Simulation summary

formula & space group & method & principal EFG component V$_{zz}$ at the La site [×10²¹ V/m²] & η$_{Q}$(La) & magnitude of the La quadrupole coupling constant [MHz] & highest ν$_{NQR}$(La) [MHz] & principal EFG component V$_{zz}$ at the Y site [×10²¹ V/m²] & η$_{Q}$(Y) \\
\hline
Ga$_{2}$Zn$_{2}$YLa & P$\bar{3}$m1 & r²SCAN & -4.31 & 0.00 & 21.5 & 4.60 & -0.75 & 0.00 \\